Computed values

Calculations on SrGe₂Br₃Cl₃ in #8 with rVV10 (remark: doubtful) yield an electron effective mass of 0.69 m_0.
With HSE06+BSE, we obtain for Ag2ZnSiS4 in I-4 a refractive index at 589 nm including excitonic effects of 2.659.
Calculations on CaPdAg4 in F-43m with SCAN yield a density of states within about 0.2 eV of the Fermi energy of 0.258 states/eV per atom.
With rev-vdW-DF2, we obtain for Ta2TiC3 in Immm an enthalpy of formation of -0.8 eV per atom.
Calculations on ZnFr₂F₅ in #123 (+2% uniaxial deformation along [110]) with TM (remark: doubtful: the average over energy may be far from the value at the Fermi level itself, and can even change the other way) yield a density of states within about 0.2 eV of the Fermi energy of 0.891 states/eV per atom.
Calculations on Pd₃NiNb₄Ta₄ in #107 (under an applied pressure of 1.5 GPa) with r2SCAN yield a lowest q = 0 optical phonon frequency ν_opt (minus sign if imaginary) of 60.38 cm⁻¹.
With HISS, we obtain for Mg2InNbO6 in R3 an electron effective mass of 1.20 m_0.
Calculations on LiSrAs in #187 with PBEsol yield an electron effective mass of 0.79 m_0.
Calculations on CoAsS in Pca21 with HSE06 yield an enthalpy of formation of -0.5 eV per atom.
With PET-OMAD-S (machine-learned potential), we obtain for Hg₇SeTe₆ in #160 a bulk modulus K of 41 GPa.
With HSE06, we obtain for Bi₄AuIn₃ in #121 (remark: without LO-TO splitting) a top zone-centre optical mode of 144 cm⁻¹.
Calculations on Ba₄SbI₂Cl₃ in #8 with HSE06 yield a calculated band gap of 2.0 eV.
With PBEsol, we obtain for Pd7Cd in Fm-3m (+1.2% uniaxial strain along [110]) a density of states within about 0.2 eV of the Fermi energy of 1.446 states/eV per atom, an energy relative to the unstrained structure of 0.945 meV atom⁻¹ and a uniaxial stress σ (positive in tension) of 1.588 GPa.
With r2SCAN, we obtain for In₂AgPS₂ in #119 an electron effective mass of 0.10 m_0.
With r2SCAN, we obtain for CuAuK₂Se₂ in #12 a calculated band gap of 1.6 eV.
Calculations on TaRh2Ga in P4/mmm with HSE06 yield a density of states within about 0.2 eV of the Fermi energy of 0.372 states/eV per atom and a Fermi velocity averaged over the Fermi surface of 7.552 10⁵ m/s.